Computed values

compound & system & method & remark & result \\
\hline
bare wurtzite ZnO(101̄0) & recoil ejection of Zn from the surface, 50° off-normal (outward) kick at a random open azimuth on the Zn atom 0.34 Å under the highest atom, 3-fold Zn-O bonded to the surface, 1.34 nm² surface cell at 0 K & r2SCAN+rVV10 on r2SCAN geometries & not checked against measurements & E_removal (neutral Zn to infinite separation, unrelaxed) 6.67 eV \\
GaN(0001), with three F for every four top Ga atoms & recoil ejection of N from the surface, kick along the outward normal to the N atom, which has 4 N-Ga bonds to the surface and lies 2.34 Å below the highest atom, 1.05 nm² cell at 0 K & RPBE on r2SCAN geometries & not checked against measurements & E_removal (neutral N to infinite separation, unrelaxed) 7.98 eV \\
α-cristobalite SiO2(101) with 4.9 F per nm² & recoil ejection of F from the surface, kick 50° from the outward normal at a random open azimuth to the F atom, which has 1 F-Si bond to the surface and is outermost, 1.63 nm² cell at 0 K & r2SCAN meta-GGA & not checked against measurements & E_removal (neutral F to infinite separation, unrelaxed) 7.06 eV \\
initially clean Ge(100)-p(2×2) (asymmetric dimers) with 1.6 HCl/nm² added & recoil ejection of H from the surface, hydrogen at a depth of 0.51 Å from the slab's highest atom, attached through 1 H–Ge bond, recoiling perpendicularly outward, 0 K, 1.28 nm² cell & r2SCAN meta-GGA & this method missed its lab check on differences between elements' cohesive energies & E_removal (neutral H to infinite separation, unrelaxed) 3.15 eV \\
fluorinated MgO(111), with 13.1 bridging F per nm² & recoil ejection of Mg from the surface, kick along the outward normal to the Mg atom, which has 3 Mg-O and 3 Mg-F bonds to the surface and lies 0.96 Å below the highest atom, 0.91 nm² cell at 0 K & r2SCAN meta-GGA & not checked against measurements & E_removal (neutral Mg to infinite separation, unrelaxed) 12.65 eV \\
bare (101̄0)-oriented AlN surface & recoil ejection of Al from the surface, Al sitting 0.76 Å below the top atom, 4-fold coordinated to substrate N, kicked straight out along the normal, lateral cell area 0.93 nm², 0 K & r2SCAN meta-GGA & not checked against measurements & E_removal (neutral Al to infinite separation, unrelaxed) 13.87 eV \\
Cl-modified W(110) (4.7 Cl nm⁻² added to the bare surface) & recoil ejection of WCl2 from the surface, kick along the outward normal to the group WCl2 as a whole with ligands that it shared with its neighbours, which has 10 W-W and 4 Cl-W bonds to the surface and whose W lies 1.83 Å below the highest atom, 0.85 nm² cell at 0 K & r2SCAN+rVV10 on r2SCAN geometries & the same calculation in r2SCAN missed its lab check on differences between elements' cohesive energies & E_removal (neutral WCl₂ to infinite separation, unrelaxed) 12.98 eV \\
rearranged form of amorphous HfO2 with F, then modified (O replaced by 2 F: 3.3 per nm²) & recoil ejection of HfF from the surface, kick along the outward normal to the group HfF as a whole, which has 1 Hf-O and 5 Hf-F bonds to the surface and whose Hf lies 2.21 Å below the highest atom, 1.19 nm² cell at 0 K & r2SCAN+rVV10 on r2SCAN geometries & not checked against measurements; a learned potential made the glass & E_removal (neutral HfF to infinite separation, unrelaxed) 22.05 eV \\
Si₀.₅Ge₀.₅(100)-(2 × 1) with singly H-capped dimer atoms and 13.1 × 10¹⁴ cm⁻² of added O & recoil ejection of Si(OH)2 from the surface, recoil group: whole Si(OH)₂, direction: outward normal, Si-O bonds to surface: 2, depth of group's Si below highest atom: 1.80 Å, cell: 1.22 nm², temperature: 0 K & PBEsol on r2SCAN geometries & not checked against measurements & E_removal (neutral Si(OH)₂ to infinite separation, unrelaxed) 9.22 eV \\
Br-modified Al(110) (1.1 Br nm⁻² added to the bare surface) & recoil ejection of Br from the surface, momentum imparted along the outward normal to the topmost atom, Br, held to the surface by 1 Br-Al bond, 0.90 nm² surface cell at 0 K & r2SCAN meta-GGA & this method missed its lab check on differences between elements' cohesive energies & E_removal (neutral Br to infinite separation, unrelaxed) 3.37 eV \\
Si(110) with an on-top H monolayer (one per top Si) plus an additional 1.6 HCl per nm² & recoil ejection of Cl from the surface, momentum imparted along the outward normal to the topmost atom, Cl, held to the surface by 1 Cl-Si bond, 1.25 nm² surface cell at 0 K & PBEsol on r2SCAN geometries & the same calculation in r2SCAN missed its lab check on differences between elements' cohesive energies & E_removal (neutral Cl to infinite separation, unrelaxed) 4.75 eV \\
Cl-modified Mo(100) (2.5 Cl nm⁻² added to the bare surface) & recoil ejection of MoCl from the surface, kick along the outward normal to the group MoCl as a whole with ligands that it shared with its neighbours, which has 9 Mo-Mo and 1 Cl-Mo bonds to the surface and whose Mo lies 2.12 Å below the highest atom, 0.79 nm² cell at 0 K & RPBE on r2SCAN geometries & the same calculation in r2SCAN missed its lab check on differences between elements' cohesive energies & E_removal (neutral MoCl to infinite separation, unrelaxed) 6.87 eV \\
restructured form of amorphous InGaZnO₄ with OH & recoil ejection of OH from the surface, recoil group: whole OH, direction: outward normal, O-Zn bonds to surface: 2, depth of group's O below highest atom: 0.61 Å, cell: 1.16 nm², temperature: 0 K & PBEsol on r2SCAN geometries & not checked against measurements; a learned potential made the glass & E_removal (neutral OH to infinite separation, unrelaxed) 4.99 eV \\
O-substituted TiN(100) (8.4 O per nm² on N sites), initially bare & recoil ejection of TiO3 from the surface, outward-normal kick to the whole TiO₃ group incl. shared ligands, 2 Ti-N and 12 O-Ti bonds to the surface, Ti 0.36 Å below the highest atom, 0.71 nm² cell, 0 K & RPBE on r2SCAN geometries & not checked against measurements & E_removal (neutral TiO₃ to infinite separation, unrelaxed) 17.98 eV \\
rearranged form of amorphous Si3N4 with NH2 and NH, then modified (added HF: 5.2 per nm²) & recoil ejection of NH3 from the surface, kick along the outward normal to the group NH3 as a whole, which has no covalent bonds to the surface and whose N lies 2.21 Å below the highest atom, 1.16 nm² cell at 0 K & HSE06 on r2SCAN geometries & not checked against measurements; a learned potential made the glass & E_removal (neutral NH₃ to infinite separation, unrelaxed) 0.39 eV \\
bare CoSi2(111), ending in a Si-Co-Si trilayer & recoil ejection of Si from the surface, kick along the outward normal to the Si atom, which has 3 Si-Si and 3 Si-Co bonds to the surface and is outermost, 1.10 nm² cell at 0 K & PBEsol on r2SCAN geometries & not checked against measurements & E_removal (neutral Si to infinite separation, unrelaxed) 6.65 eV \\
reconstructed amorphous Al₂O₃ with F & recoil ejection of AlF from the surface, outward normal kick, whole AlF moiety with shared ligands, anchored by 4 Al-O, 1 Al-F and 1 F-Al bonds, Al 2.99 Å below the highest atom, 1.11 nm² cell, 0 K & PBEsol on r2SCAN geometries & not checked against measurements; a learned potential made the glass & E_removal (neutral AlF to infinite separation, unrelaxed) 12.74 eV \\